Computed values

Crystal  Symmetry  Theory  Result
Y3GaN2  P63/mmc  G0W0 from r2SCAN  excited-electron lifetime at 2 eV from one-shot GW 5.0 fs; inelastic mean free path (IMFP) of 2 eV electrons from G₀W₀ 2.4 nm; inelastic mean free path (IMFP) of 5 eV electrons from G₀W₀ 0.7 nm; τ_h at 2 eV (G₀W₀) 3.5 fs; hot-hole inelastic mean free path λ_h at 2 eV from one-shot GW 1.1 nm
Al2 P2 S2 Si13  P-4m2  HSE06+D3  calculated E_g 0.64 eV
As4 Ge5 P25  C2  r2SCAN+rVV10 with independent particles and HSE06's gap, where absorption reaches 1 per μm  photon energy at which the absorption coefficient reaches 1 μm⁻¹ 0.90 eV
Mg1 O4 Pd3  Pm-3n  hybrid DFT (HSE06)  calculated direct gap E_g^dir 0.40 eV; D_calc 7.45 g cm⁻³; energy relative to competing phases 152 meV atom⁻¹
(01-12)-oriented Au1 In1 O2 surface  R-3m  r2SCAN+rVV10  ionization potential (IP) 5.18 eV
Cu3 O4 Ti1  P2/m  r2SCAN+U  volume 11.5 Å3/atom
Co4 Pt1  I4/m  DFT (r2SCAN)  B_0 206 GPa
(10-14)-oriented Ba1 O3 Zr1 surface  Pm-3m  DFT (r2SCAN)  surface energy σ 1.32 J/m2